First-principles data

## rutile germania (#136), Mn interstitial defect
DFT-r2SCAN results
Bader charge of the Mn atom (defect charge +4): 1.95 e
Bader charge of the Mn atom (defect charge +3): 1.76 e
Bader charge of the Mn atom (defect charge +1): 1.33 e

## Mo(110) (clean surface), N atom (in C8H21N2Si; bonded to H, C and Si, and to Mo of the surface; one of 2 alike) of reacted SiH2(NHtBu)2 (split into C8H21N2Si (on Mo) and H (on Mo)), adsorbate coverage of 0.65 per nm²
r2SCAN ΔSCF on r2SCAN+rVV10 geometries results
remark: its lab check passed, but had no case like this; other products may be lower
core-level N 1s binding energy (from the Fermi level, calibrated to one measured line): 398.60 eV

## reaction in water with H2O and SiF3(OHf(OH)3) as reactants and SiF3(OH) and Hf(OH)4 as products, un-ionized molecules at 1 M in pure water, without explicit solvation
PBE0-D3(BJ)/SMD//B3LYP-D4 results
remark: checked against only a few measurements
Gibbs energy of reaction at 25 °C: 28.3 kJ/mol

## fluorine-doped α-Ga2O3 (R-3c), 2.08% O-site substitution, 1.3×10²¹ cm⁻³, neutral dopants arranged periodically, fixed undoped r2SCAN cell, without spin-orbit interaction
DFT-r2SCAN results
remark: not checked against measurements
number of free electrons per dopant: 1

## step Pt(C8H12)* + O* → Pt* + cyclo-CH(O)CH2CH2CHCHCH2CH2CH* on Pt(111), cod: 1,5-cyclooctadiene
rev-vdW-DF2 results
remark: this method missed its lab check; the saddle is only one stage's, and another may be higher; DFT didn't follow the whole path
activation barrier from the separately adsorbed reactants: 2.56 eV

## interstitial H close to the interfaces between SiO2 and both polar basal faces of 4H-SiC (model 3), 2.3 Å into the 4H-SiC from interface 2, the C face, (000-1), of 4H-SiC against SiO2, bonded to 1 C at charge +1, bonded to 3 Si at charge -1
DFT-HSE06 results
remark: one site in one model; its depth differs with its charge; this method missed its lab check; includes rebonding
mass-weighted displacement ΔQ between the charge states (+1/-1): 7.0 amu^½ Å

## Ge-doped InSb (F-43m, 2.3×10²⁰ cm⁻³, 1.56% of Sb sites substituted), periodically repeated neutral impurity, at the pure host's r2SCAN+rVV10 lattice constants, SOC not included
TASK on r2SCAN geometries results
remark: not checked against measurements
Fermi level below the valence band edge (undoped host with as many holes in rigid bands): 0.134 eV
density of states at the Fermi level (undoped host with as many holes in rigid bands): 2.6e+21 per eV per cm³

## MgO (Fm-3m), B on Mg's site next to a vacancy of O, charge 0, spin 1/2, about Cs symmetry, nucleus: O with 6 Mg at 2.05 to 2.12 Å, 4.18 Å from the atom with the most spin, mean of 2 alike
DFT-HSE06 results
net p spin on the atom (in its PAW sphere): 0.010 electrons

## near-interface V_O–H complex for Hf0.5Zr0.5O2/SiO2 on Si(001), 0.1 Å into amorphous Hf0.5Zr0.5O2 from interface 2, the first SiO2/Hf0.5Zr0.5O2 interface
DFT-r2SCAN results
remark: one site in one model; not checked against measurements
binding energy (positive if bound) relative to interstitial H 4.8 Å into the amorphous Hf0.5Zr0.5O2 (Fermi level at the CBM of Si): -0.31 eV

## monoclinic hafnia, Nb–Al defect pair (Nb_Hf–Al_Hf), charge +1, spin 1/2, about C1 symmetry, nucleus: O with 1 Al at 1.84 Å and 2 Hf at 2.04 to 2.14 Å, 2.65 Å from the atom with the most spin
DFT-HSE06 results
remark: a lower, rearranged state exists
isotropic ¹⁷O hyperfine coupling a: -8.26 MHz
axial ¹⁷O hyperfine coupling b (A∥ = a + 2b): -7.24 MHz
quadrupole coupling eQVzz/h of ¹⁷O: -1.22 MHz
field-gradient asymmetry η: 0.42
net spin on the atom (in its Voronoi cell): 0.040 electrons
net s spin on the atom (in its PAW sphere): 0.001 electrons

## non-crystalline Ga-Zn oxide of metal composition Ga:Zn = 1:5, O atom (of a hydroxyl; neighbours Zn at 2.02 Å (which has 4 O), Zn at 2.11 Å (5 O), Zn at 2.12 Å (4 O); H at 0.968 Å; 0.97 Å from the defect) at interstitial H (charge +1; as a hydroxyl; nearest metals Zn at 2.3 Å, Zn at 2.4 Å, Zn at 2.5 Å, Zn at 2.7 Å and Zn at 2.7 Å), broadening width 1 eV, energies corrected to reproduce the experimental peak in ZnO
r2SCAN with half a core hole results
remark: not checked against measurements; a learned potential made the glass; includes a lasting rearrangement of the glass
peak cross-section of the O K-edge absorption (1st of 2 peaks): 1.13 Mb
peak cross-section of the O K-edge absorption (2nd of 2 peaks): 0.89 Mb

## amorphous InGaZnO_x (In/Ga/Zn molar ratio 1/1/2), O atom (bonded to 1 In, 1 Ga and 2 Zn; 2.92 Å from the defect) at an O vacancy (charge +2; the missing O was bonded to 4 In; nearest metals In at 2.3 Å, In at 2.4 Å, In at 2.4 Å, Zn at 2.8 Å and In at 3.3 Å)
HSE06 on r2SCAN geometries results
remark: such values missed their lab check; a learned potential made the glass; includes a lasting rearrangement of the glass
quadrupole coupling C_Q of ¹⁷O: -3.54 MHz

## non-crystalline In-Zn oxide of metal composition In:Zn = 1:5, Zn atom (with a share of the trapped electrons; neighbours O at 1.96, 1.96 and 2.13 Å; nearest metal In at 2.61 Å; 4.0 Å from the defect) at interstitial H (charge -1; as a hydroxyl; nearest metals Zn at 2.3 Å, Zn at 2.3 Å, Zn at 2.5 Å, Zn at 2.5 Å and In at 2.6 Å)
DFT-r2SCAN results
remark: not checked against measurements; a learned potential made the glass; it may ionize in a larger cell; metals trap two of the electrons, and in HSE06 such forms are almost never as stable as charge +1; without the cell's charged background, about 0.2 eV higher per unit of positive charge; with the core hole its sign may differ
initial-state Zn 1s binding-energy shift (relative to its element's mean in the defect-free film): 0.75 eV
initial-state Zn 1s binding-energy shift (relative to the same atom without the defect): 0.53 eV

## gallium nitride, Sn–Cd defect pair (Sn_Ga–Cd_Ga), charge +1, spin 1/2, about Cs symmetry, nucleus: N with 3 Ga at 1.90 to 1.92 Å and 1 Cd at 2.13 Å, 3.57 Å from the atom with the most spin, mean of 2 alike
DFT-HSE06 results
net p spin on the atom (in its PAW sphere): 0.041 electrons

## monoclinic gallium(III) oxide, Se on the O site, O site, CN = 4 (Ga), d_avg = 2.01 Å, M = 1 μB (q = +5), 0 μB (q = +4)
DFT-r2SCAN results
remark: it has rearranged away from the named sites; one charge is never the lowest (negative U); an unsure charge correction; one charge would lose its carrier to a band
mass-weighted displacement ΔQ between the charge states (+5/+4): 3.00 amu^½ Å
largest displacement of an atom between the charge states (+5/+4): 0.19 Å

## silicon carbodiimide nitride (#41), Ta on the C site
DFT-r2SCAN results
distance from the Ta atom to its nearest neighbour, N (charge -1): 1.85 Å
displacement of the Ta atom from the lattice site (charge -1): 1.24 Å
distance from the Ta atom to its nearest neighbour, N (charge -2): 1.85 Å
displacement of the Ta atom from the lattice site (charge -2): 1.25 Å
distance from the Ta atom to its nearest neighbour, N (charge -3): 1.84 Å
displacement of the Ta atom from the lattice site (charge -3): 1.31 Å

## slab of hexagonal wurtzite Al0.86Sc0.14N(0001) in contact on both sides with the Mo-terminated surface of short-circuited MoN(0001) electrodes, abrupt-interface single-domain slab with 8 cation planes, minority cations forming ordered zigzag chains, film lattice imposed in plane on NiAs-type MoN
r2SCAN+rVV10 results
remark: not checked against measurements
out-of-plane zero-field polarization of the structure in the film's middle (counted from the layered hexagonal structure): 125.4 μC/cm²
electric displacement field in the film's middle: 126.9 μC/cm²
out-of-plane strain in the film's middle (relative to the bulk at the same in-plane lattice): 0.2 %
mean out-of-plane polar cation-anion offset in the bulk: 0.56 Å

## the reaction I2* → 2 I* on Co/Si-terminated CoSi2(110)
optB88-vdW//rev-vdW-DF2 results
remark: the same calculation in rev-vdW-DF2 missed its lab check; no saddle, as the path falls straight to the products; a reactant or product has no intact minimum
energy of the proposed path's top relative to the gas-phase reactant: -1.24 eV

## amorphous In-Ga oxide (In:Ga = 2:1), In atom (bonded to 5 O at 2.07 to 2.25 Å), defect-free, quenched sample 5
r2SCAN with semicore states results
remark: such values missed their lab check, which had only other elements; a learned potential made the glass
quadrupole coupling C_Q of ¹¹⁵In: 242 MHz

## non-crystalline In-Ga oxide of metal composition In:Ga = 1:5, Ga atom (neighbours O at 1.79, 1.83 and 1.87 Å; H at 1.64 Å; nearest metal Ga at 3.04 Å; 1.64 Å from the defect) at an O vacancy holding one H (charge +1; as H on metal; the missing O was bonded to 1 In and 2 Ga; nearest metals Ga at 1.7 Å, Ga at 1.8 Å, In at 2.6 Å, Ga at 3.3 Å and In at 3.7 Å)
DFT-r2SCAN results
remark: such values missed their lab check; a learned potential made the glass; the sign means little, as η is near 1
quadrupole coupling C_Q of ⁷¹Ga: -11.4 MHz
field-gradient asymmetry η: 0.98

## low-cristobalite SiO2(101) (single-silanol coverage: 4.9 nm⁻²), band of the O-H stretch of OH bonded to Zr (one mode per cell) at the reacting site after the step Zr-O-H* + HfCl4 → Zr-O-HfCl3* + HCl (earlier: ZrCl4 binds at O-H and loses Cl as HCl, then H2O replaces the grafted group's Cl with OH, releasing HCl (three times)), simulation cell of 1.6 nm²
DFT-PBEsol results
remark: the product may have lower forms
mean length of the stretching bonds: 0.970 Å

## hydroxylated anatase TiO2(001), OH_t density = 4.7 nm⁻² (t = terminal), reaction O-H* + AlMe2(OiPr) → O-AlMe(OiPr)* + CH4 (first ligand exchange), surface supercell of 1.28 nm²
r2SCAN+rVV10 results
H-C distance at the transition state (a bond that the reaction forms): 1.51 Å
Al-O distance at the transition state (a bond that the reaction forms): 1.91 Å
O-H distance at the transition state (a bond that the reaction breaks): 1.14 Å
Al-C distance at the transition state (a bond that the reaction breaks): 2.12 Å
lower bound on the transition state's imaginary frequency: 996 cm-1

## HfZrO4 (Pc), vacancy of O next to interstitial H, on the O site with 1 Hf + 2 Zr neighbours at a mean 2.11 Å, net spin 0 μB at charge +1 and 1 μB at charge 0
DFT-HSE06 results
remark: one charge is never the lowest (negative U); such energies were too low in their lab check
vertical photoionization energy (electron release from charge 0): 1.56 eV

## gaseous pyridazine
binary-encounter-Bethe (BEB) theory on G0W0 levels//ωB97X-D3(BJ) results
remark: not checked against measurements
total electron-impact ionization cross section at 10 eV: 0.0580 Å²
total electron-impact ionization cross section at 12 eV: 0.522 Å²
total electron-impact ionization cross section at 15 eV: 1.69 Å²
total electron-impact ionization cross section at 20 eV: 4.16 Å²
total electron-impact ionization cross section at 30 eV: 8.04 Å²
total electron-impact ionization cross section at 50 eV: 11.5 Å²